Task: estimate the r²SCAN+rVV10 result for (Y, W) co-doped rutile TiO2 with 2 Y and 1 W on Ti sites in 16 formula units (most stable of the configurations tested, unstressed, P1 space group) (remark: not checked against measurements; the rutile cell can't hold a distortion that may lower it).
Answer: average Ti–ligand bond length 1.946 angstrom, shortest Ti–ligand distance 1.811 angstrom, effective coordination number of Ti 5.6, maximum titanium offset with respect to its site in the ideal structure 0.21 angstrom, average Y–ligand bond length 2.216 angstrom and shortest Y–ligand distance 2.147 angstrom

Q: What does DD-PBE0 on HSE06 geometries give for the Al–Sc complex (Al_Si–Sc_Si) in 4H-SiC (4H polytype, charge -1, spin 1/2, on the hexagonal site of Si and the quasi-cubic site of Si, about Cs symmetry, nucleus: Sc with 4 C at 2.09 to 2.17 Å, part of the defect, 2.14 Å from the atom with the most spin) (remark: transition-metal guests' couplings missed their lab check)?
A: The isotropic ⁴⁵Sc hyperfine coupling constant A_iso is 57.4 MHz and the axial ⁴⁵Sc HFC parameter b (A_∥ = A_iso + 2b) is 31.9 MHz.

Task: estimate the r²SCAN+rVV10 result for the band of the wag of NH2 bonded to N (one mode per cell) at the reacting site after the step N-MoF5* + N2H4 → N-MoF4(NHNH2)* + HF (earlier: MoF6 binds at N-H and loses F as HF; one surface proton had also moved) on β-Si3N4(0001) (NH2: 6.0 nm⁻², NH: 6.0 nm⁻²) (A_cell = 1.5 nm²) (remark: such values missed their lab check in r2SCAN+rVV10; the product may have lower forms).
Answer: ω_harm 874 cm-1 and ω_harm (D in place of H) 701 cm-1

Task: estimate the r²SCAN+rVV10 result for the reaction Cl(g) → Cl(surface) on initially clean Si(111)-(2×2) adatom–rest-atom surface after adsorption of 11.7 Cl atoms per nm² (A = 1.53 nm² per surface cell) (remark: this method missed its lab check on metals; a rebuilt layer, which a real surface needn't reach).
Answer: cumulative average reaction energy up to this coverage, starting from zero -3.69 eV